compound & space group & system & method & remark & result \\
\hline
perovskite RbMnF3 & Pm-3m & +2% biaxial strain in the (001) plane & PBE+U & - & largest spin moment on one atom 4.564 μB; energy relative to the unstrained cell 3.734 meV/atom; mean in-plane stress, positive in tension 2.124 GPa \\
europium nickel germanide EuNi$_{2}$Ge$_{2}$ & I4/mmm, #139 & - & DFT (PBE) & - & largest spin moment on one atom 6.451 μB \\
Cr$_{2}$SiO$_{4}$ & Fddd, #70 & +3% uniaxial strain along [001] & DFT-LDA & - & largest spin moment on one atom 3.548 μB \\
MgNiFe4O8 & R3m & -0.8% biaxial strain in the (0001) plane & LDA+U & not the ground state & largest spin moment on one atom 4.193 μB \\